First-principles data

Au3Pd in I4/mmm, No. 139; r²SCAN; elastic constant C13 157.5 GPa; elastic constant C33 181.8 GPa; elastic constant C44 52.46 GPa; polycrystalline Poisson's ratio ν (Hill average) 0.422; polycrystalline longitudinal sound velocity 3.378 km s⁻¹; speed of sound (shear waves, polycrystal) 1.242 km s⁻¹
Ru3Ta in I4/mmm, No. 139; r²SCAN; elastic constant C13 223.9 GPa; elastic constant C33 437.1 GPa; elastic constant C44 179.5 GPa; polycrystalline Poisson's ratio ν (Hill average) 0.298; polycrystalline longitudinal sound velocity 5.915 km s⁻¹; speed of sound (shear waves, polycrystal) 3.171 km s⁻¹
Cd2MgSSe2 in P-3m1, No. 164; GGA-PBEsol; elastic constant C13 50.17 GPa; elastic constant C33 118.8 GPa; elastic constant C44 39.02 GPa; median energy of optical transitions 4.402 eV; polycrystalline Poisson's ratio ν (Hill average) 0.281; polycrystalline longitudinal sound velocity 4.593 km s⁻¹
MgCdHg2Te4 in I-42m; r²SCAN; elastic constant C13 33.95 GPa; elastic constant C33 49.70 GPa; elastic constant C44 19.54 GPa; polycrystalline Poisson's ratio ν (Hill average) 0.344; polycrystalline longitudinal sound velocity 3.051 km s⁻¹; speed of sound (shear waves, polycrystal) 1.489 km s⁻¹
GaGePSe in P3m1, No. 156; r2SCAN+D3(BJ); elastic constant C13 12.40 GPa; elastic constant C33 33.33 GPa; elastic constant C44 11.22 GPa; polycrystalline Poisson's ratio ν (Hill average) 0.229
hexagonal FeGe in P6/mmm; GGA-PBEsol; elastic constant C13 86.61 GPa; elastic constant C33 275.9 GPa; elastic constant C44 77.06 GPa; largest local spin magnetic moment μ_spin 1.371 Bohr magnetons; polycrystalline Poisson's ratio ν (Hill average) 0.292; polycrystalline longitudinal sound velocity 6.001 km s⁻¹; vs experiment: ordered moment 1.7 μB (hexagonal, for Fe, neutron diffraction)
RhNi4 in I4/mmm; GGA-PBEsol; elastic constant C13 189.5 GPa; elastic constant C33 297.1 GPa; elastic constant C44 154.9 GPa; largest local spin magnetic moment μ_spin 0.665 Bohr magnetons; mL (most magnetic element) 0.051 Bohr magnetons; polycrystalline Poisson's ratio ν (Hill average) 0.296
Cd3Se4TeZn2 in R3m, No. 160; r²SCAN; elastic constant C13 35.69 GPa; elastic constant C33 95.84 GPa; elastic constant C44 15.47 GPa; polycrystalline Poisson's ratio ν (Hill average) 0.343; polycrystalline longitudinal sound velocity 3.724 km s⁻¹; speed of sound (shear waves, polycrystal) 1.823 km s⁻¹
CGaOY in R-3m, No. 166; GGA-PBEsol; elastic constant C13 95.98 GPa; elastic constant C33 252.3 GPa; elastic constant C44 89.62 GPa; polycrystalline Poisson's ratio ν (Hill average) 0.240; polycrystalline longitudinal sound velocity 7.064 km s⁻¹; speed of sound (shear waves, polycrystal) 4.132 km s⁻¹
MnB in I41/amd; GGA-PBEsol; elastic constant C13 169.8 GPa; elastic constant C33 580.5 GPa; elastic constant C44 200.3 GPa; largest local spin magnetic moment μ_spin 1.485 Bohr magnetons; polycrystalline Poisson's ratio ν (Hill average) 0.222; polycrystalline longitudinal sound velocity 8.628 km s⁻¹
ZrMn6GaSn5 in P-6m2; r²SCAN; elastic constant C13 36.05 GPa; elastic constant C33 179.1 GPa; elastic constant C44 49.42 GPa; largest local spin magnetic moment μ_spin 3.741 Bohr magnetons; polycrystalline Poisson's ratio ν (Hill average) 0.207; polycrystalline longitudinal sound velocity 4.457 km s⁻¹
FeNiSi in P63/mmc; GGA-PBEsol; elastic constant C13 101.5 GPa; elastic constant C33 397.3 GPa; elastic constant C44 59.43 GPa; largest local spin magnetic moment μ_spin 1.577 Bohr magnetons; polycrystalline Poisson's ratio ν (Hill average) 0.362; polycrystalline longitudinal sound velocity 6.290 km s⁻¹
NPdSSc in P4/mmm, No. 123; GGA-PBEsol; elastic constant C13 68.08 GPa; elastic constant C33 258.2 GPa; elastic constant C44 24.49 GPa; polycrystalline Poisson's ratio ν (Hill average) 0.334
Li3AsS3Te in R3m; GGA-PBEsol; elastic constant C13 6.43 GPa; elastic constant C33 9.60 GPa; elastic constant C44 6.24 GPa; polycrystalline Poisson's ratio ν (Hill average) 0.281; polycrystalline longitudinal sound velocity 2.527 km s⁻¹; speed of sound (shear waves, polycrystal) 1.395 km s⁻¹
CuAl3P2S2 in P-4m2; PBEsol+U+SOC; elastic constant C13 66.87 GPa; elastic constant C33 115.5 GPa; elastic constant C44 50.52 GPa; polycrystalline Poisson's ratio ν (Hill average) 0.300; polycrystalline longitudinal sound velocity 6.891 km s⁻¹; speed of sound (shear waves, polycrystal) 3.682 km s⁻¹
CrRuTa2 in P4/mmm, No. 123; GGA-PBEsol; elastic constant C13 157.9 GPa; elastic constant C33 467.5 GPa; elastic constant C44 79.42 GPa; polycrystalline Poisson's ratio ν (Hill average) 0.322; polycrystalline longitudinal sound velocity 5.294 km s⁻¹; speed of sound (shear waves, polycrystal) 2.713 km s⁻¹
InOSc2 in R-3m, No. 166; r²SCAN; elastic constant C13 60.26 GPa; elastic constant C33 208.0 GPa; elastic constant C44 72.81 GPa; polycrystalline Poisson's ratio ν (Hill average) 0.227; polycrystalline longitudinal sound velocity 6.095 km s⁻¹; speed of sound (shear waves, polycrystal) 3.622 km s⁻¹
SrAgTeBr in P4/nmm, on the lattice of SrAgTeCl; GGA-PBEsol; elastic constant C13 35.71 GPa; elastic constant C33 57.70 GPa; elastic constant C44 10.64 GPa; polycrystalline Poisson's ratio ν (Hill average) 0.355; polycrystalline longitudinal sound velocity 3.288 km s⁻¹; speed of sound (shear waves, polycrystal) 1.559 km s⁻¹
Bi2OSeSr5 in P4/mmm, No. 123; SG4; elastic constant C13 20.28 GPa; elastic constant C33 80.57 GPa; elastic constant C44 20.87 GPa; polycrystalline Poisson's ratio ν (Hill average) 0.234; polycrystalline longitudinal sound velocity 3.681 km s⁻¹; speed of sound (shear waves, polycrystal) 2.169 km s⁻¹
CuMnPt2Sn2Ti2 in P-4m2, No. 115; GGA-PBEsol; elastic constant C13 127.8 GPa; elastic constant C33 170.4 GPa; elastic constant C44 58.19 GPa; largest local spin magnetic moment μ_spin 2.261 Bohr magnetons; polycrystalline Poisson's ratio ν (Hill average) 0.353; polycrystalline longitudinal sound velocity 4.304 km s⁻¹
CoGe2Ni2Ti in P4mm, No. 99, with the lattice vectors of TiPdNi2Ge2; r²SCAN; elastic constant C13 105.7 GPa; elastic constant C33 229.0 GPa; elastic constant C44 42.90 GPa; largest local spin magnetic moment μ_spin 1.993 Bohr magnetons; polycrystalline Poisson's ratio ν (Hill average) 0.320; polycrystalline longitudinal sound velocity 5.220 km s⁻¹
InO3Sn in P-31m, No. 162; GGA-PBEsol; elastic constant C13 56.29 GPa; elastic constant C33 111.9 GPa; elastic constant C44 16.03 GPa; polycrystalline Poisson's ratio ν (Hill average) 0.351; polycrystalline longitudinal sound velocity 4.778 km s⁻¹; speed of sound (shear waves, polycrystal) 2.287 km s⁻¹
LiNaNb2S4 in P-3m1, No. 164; GGA-PBEsol; elastic constant C13 39.78 GPa; elastic constant C33 139.8 GPa; elastic constant C44 48.18 GPa; polycrystalline Poisson's ratio ν (Hill average) 0.226; polycrystalline longitudinal sound velocity 6.104 km s⁻¹; speed of sound (shear waves, polycrystal) 3.633 km s⁻¹
Fe3Ni4Si in I4/mmm; r²SCAN; elastic constant C13 166.2 GPa; elastic constant C33 299.9 GPa; elastic constant C44 105.7 GPa; largest local spin magnetic moment μ_spin 3.006 Bohr magnetons; polycrystalline Poisson's ratio ν (Hill average) 0.308; polycrystalline longitudinal sound velocity 5.834 km s⁻¹
Fe7Ir in P4/mmm, No. 123; GGA-PBEsol; elastic constant C13 169.9 GPa; elastic constant C33 307.8 GPa; elastic constant C44 125.3 GPa; largest local spin magnetic moment μ_spin 2.514 Bohr magnetons; polycrystalline Poisson's ratio ν (Hill average) 0.300; polycrystalline longitudinal sound velocity 5.731 km s⁻¹
AlMoRu in P-6m2, No. 187; r²SCAN; elastic constant C13 103.5 GPa; elastic constant C33 441.1 GPa; elastic constant C44 47.87 GPa; polycrystalline Poisson's ratio ν (Hill average) 0.354; polycrystalline longitudinal sound velocity 6.212 km s⁻¹; speed of sound (shear waves, polycrystal) 2.950 km s⁻¹
Mg3STe2 in P3m1, No. 156; r²SCAN; elastic constant C13 29.47 GPa; elastic constant C33 70.06 GPa; elastic constant C44 12.82 GPa; polycrystalline Poisson's ratio ν (Hill average) 0.343; polycrystalline longitudinal sound velocity 4.308 km s⁻¹; speed of sound (shear waves, polycrystal) 2.108 km s⁻¹
Ag2MgSe4Zr in I-4, No. 82; r²SCAN; elastic constant C13 45.07 GPa; elastic constant C33 58.29 GPa; elastic constant C44 12.46 GPa; polycrystalline Poisson's ratio ν (Hill average) 0.407; polycrystalline longitudinal sound velocity 3.562 km s⁻¹; speed of sound (shear waves, polycrystal) 1.413 km s⁻¹
MnPd4Sc5 in P4/mmm, No. 123; r²SCAN; elastic constant C13 78.17 GPa; elastic constant C33 141.9 GPa; elastic constant C44 43.12 GPa; largest local spin magnetic moment μ_spin 3.882 Bohr magnetons; polycrystalline Poisson's ratio ν (Hill average) 0.319; polycrystalline longitudinal sound velocity 4.929 km s⁻¹
MgPb3Sn2Te6 in P3m1, No. 156; GGA-PBEsol; elastic constant C13 35.80 GPa; elastic constant C33 68.36 GPa; elastic constant C44 39.14 GPa; polycrystalline Poisson's ratio ν (Hill average) 0.264; polycrystalline longitudinal sound velocity 3.344 km s⁻¹; speed of sound (shear waves, polycrystal) 1.893 km s⁻¹
KS2Sn in R-3m, No. 166; GGA-PBEsol; elastic constant C13 30.06 GPa; elastic constant C33 71.60 GPa; elastic constant C44 25.29 GPa; polycrystalline Poisson's ratio ν (Hill average) 0.323; polycrystalline longitudinal sound velocity 4.071 km s⁻¹; speed of sound (shear waves, polycrystal) 2.083 km s⁻¹
BaCaHP in P6_3mc, No. 186; r²SCAN; elastic constant C13 28.14 GPa; elastic constant C33 33.05 GPa; elastic constant C44 24.99 GPa; polycrystalline Poisson's ratio ν (Hill average) 0.290; polycrystalline longitudinal sound velocity 4.227 km s⁻¹; speed of sound (shear waves, polycrystal) 2.299 km s⁻¹